Computed values

Ag5Se4 (space group I4/m), Sb substituting for Ag (6-fold site), 1 in 15 by r2SCAN -> ΔE_sub -0.64 eV
barium lanthanum copper oxide (BaLaCuO4) (space group I4mm), point defect Zn_Cu, 1 in 5 by HSE06 (remark: doubtful: it includes the strain energy of another functional's geometry) -> ΔE_sub -1.93 eV
Mg2PdAu4Zn intermetallic (space group P4/mmm), point defect In_Au, 1 in 16 by HSE06 -> ΔE_sub 0.27 eV
tantalum aluminum carbide (Ta3AlC2) (space group P6_3/mmc), point defect Hf_Ta (3-fold site), 1 in 24 by BEEF-vdW (remark: doubtful: it includes the strain energy of another functional's geometry) -> ΔE_sub -0.37 eV